DFT results

| Compound | System | Theory | Ir 4f7/2 core-level binding energy (CLBE, Fermi-level reference, aligned to one measured peak) [eV] | ΔEB(Ir 4f7/2) relative to the substrate line [eV] |
|---|---|---|---|---|
| bare (111)-oriented iridium surface | surface Ir atom (bonded to H and 9 Ir; 0.1 Å above the adsorbate-free surface's top heavy atom) beside adsorbed atomic H, coverage 0.98 per nm² | RPBE ΔSCF on r²SCAN+rVV10 geometries | 60.54 | -0.27 |